DFT results

orthorhombic perovskite calcium zirconate by r2SCAN meta-GGA → shear modulus (Hill average) 93.74 GPa, Young's modulus (Hill average) 236.2 GPa, Poisson's ratio (Hill average) 0.260, longitudinal speed of sound in a polycrystal 7.927 km/s, transverse speed of sound in a polycrystal 4.516 km/s [expt.: Young's modulus = 180 GPa (ceramic)]
C10H16N2O3Se4 (C2/c), on the lattice of C10H16N2O3S4 by r²SCAN+D3(BJ) → mean distance to the nearest neighbour 1.216 Å, mean distance from the Se site to its first shell of neighbours 1.854 Å